Crystal  Space group  Case  Method  Remark  Relative decrease in lattice thermal conductivity κL at 300 K [%]  Defect-induced thermal resistivity at 300 K [m K/kW]
wurtzite InN  P63mc  W on In's site, charge +3, no free-carrier scattering, 1e20 defects/cm³, averaged over directions  r²SCAN + T-matrix and Boltzmann transport  this method missed its lab check on dopants that give free carriers; the defect's scattering is probably a little low  57  11